Computed values

- reaction Ru(CH2CHCHCH2)(PhEt)* + O* → Ru(CH2CHCCH2)(PhEt)* + OH* on Ru(10-15), PhEt: ethylbenzene: RPBE//rev-vdW-DF2 (remark: this method puts whole depositions too far uphill) reaction energy with each species adsorbed separately -0.69 eV
- amorphous SiO2, reaction Si-O + H2S → Si-SH + H-O of one molecule with one Si-O bond, lowest found in a search over such bonds: rev-vdW-DF2 on r2SCAN+rVV10 geometries (remark: the same calculation in r2SCAN+rVV10 missed its lab check on reaction energies; a learned potential made the glass) energy change on reaction, starting from the free gas and the gas-free glass (negative when favoured) 0.01 eV